the gas-phase MoBr$_{4}$···SiH(CH$_{3}$)$_{3}$ adduct formed prior to ligand exchange to MoHBr$_{3}$ and SiBr(CH$_{3}$)$_{3}$ (triplet) was studied in PBE0-D3(BJ)//ωB97X-D3(BJ) (remark: not checked against measurements), where its H − H(separated reactants) at 298 K equals -45.7 kJ/mol.
Within HSE06, the Ti$_{Al}$–Ge$_{Al}$ complex in wurtzite AlN (charge -1, spin 1/2, about Cs symmetry, nucleus: Al with 4 N at 1.88 to 1.90 Å, 3.05 Å from the atom with the most spin, mean of 2 alike) is found to have an e²qQ/h of ²⁷Al of 2.34 MHz, a η$_{EFG}$ of 0.61, a net spin within the atom's Voronoi cell of 0.007 electrons, a l = 0 projected spin population in the atom's PAW sphere of 0.001 electrons and a N$_{d}$↑ − N$_{d}$↓ in the atom's PAW sphere of 0.002 electrons.
Within harmonic transition-state theory on rev-vdW-DF2, H$_{2}$O$_{2}$* dissociation to 2 OH* on Rh(111) with 1.9 ethylcyclopentadienyl (EtCp) per nm² (1.57 nm² cell) (remark: this method missed its lab check on clean surfaces' barriers) is found to have a base-10 logarithm of the forward reaction rate constant in s⁻¹ at 200 °C of 13.0, a base-10 logarithm of the forward reaction rate constant in s⁻¹ at 300 °C of 13.1, a base-10 logarithm of the forward reaction rate constant in s⁻¹ at 400 °C of 13.1 and a log10 of the reverse reaction rate per site in s⁻¹ at unit coverages and 300 °C of -11.0.
Within r²SCAN+rVV10, a short-circuited Mo(110)/wurtzite Al$_{0.67}$Sc$_{0.33}$N(0001)/Mo(110) capacitor (8 cation planes thick, ordered alloy with zigzag chains of the rarer cation, bcc Mo strained to fit the film, abrupt single-domain model, with 1/3 N removed and 1/3 O added for each outermost cation at its top interface, polarized toward the top interface, planes counted from the interface that the polarization points away from) (remark: not checked against measurements) is found to have a N(E$_{F}$) in cation plane 1 of 0.040 per eV per cation, a N(E$_{F}$) in cation plane 2 of 0.0050 per eV per cation, a N(E$_{F}$) in cation plane 3 of 0.00066 per eV per cation, a N(E$_{F}$) in cation plane 4 of 0.00010 per eV per cation, a N(E$_{F}$) in cation plane 5 of 0.00017 per eV per cation and a N(E$_{F}$) in cation plane 6 of 0.0011 per eV per cation.
Within TASK, interstitial H near the interface of pseudomorphic Si on Si0.75Ge0.25(001) (4.1 Å into the Si0.75Ge0.25 from interface 1, bonded to 2 Si at charge +1, bonded to 1 Si at charge -1) (remark: one site in one model; the same calculation in HSE06 missed its lab check) is found to have a +1/-1 trap level above the Si$_{0.75}$Ge$_{0.25}$ valence band edge of 0.40 eV.
Within r²SCAN+rVV10, an F atom (bonded to N of the surface) of reacted F2 (split into F (on N) and F (on Hf)) on aminated monoclinic HfO2(001), with 3.8 bridging NH2 and 3.8 bridging OH per nm² (coverage 0.95 per nm²) (remark: the surface is metastable, as it has a lower form; other products may be lower) is found to have a F–N bond length to the surface of 1.43 Å and a height z (z = 0 at the top heavy atom of the adsorbate-free surface) of 1.8 Å.
InGaZnO4 (R3m) with B on 11.1% of the Zn sites (1.4×10²¹ cm⁻³) (crystal with Ga and Zn in separate layers, periodic array of neutral dopants, at the undoped r2SCAN lattice, site symmetry m, no spin-orbit coupling) was studied in r²SCAN (remark: the same calculation in HSE06 missed its lab check; another form is close in energy, and other methods may prefer it), where its conductivity effective mass along c (pristine host, rigid-band model, same electron density) equals 0.519 m_e and its optical effective mass perpendicular to the c axis (undoped host, rigid bands, same electron concentration) equals 0.444 m_e.
Within HSE06 on r²SCAN geometries, Hf-doped Zn$_{2}$SnO$_{4}$ (P$_{4122}$), 12.5% Hf_Sn, 1.5×10²¹ cm⁻³ (periodic array of neutral dopants, at the undoped r2SCAN lattice, no spin-orbit coupling) (remark: not checked against measurements) is found to have a folding-corrected conduction band slope dE/dk relative to the undoped band's, at the energy one electron per dopant would fill up to of 0.99, a conduction-band unfolding weight at the nominal Fermi energy for one electron per impurity of 96 %, a Hf-derived fraction of the conduction band (CB) at the nominal Fermi level for one electron per impurity of 0.7 % and a percentage contribution of the replaced atom to the undoped conduction band, at the level it would fill to if each dopant gave one electron of 3.0 %.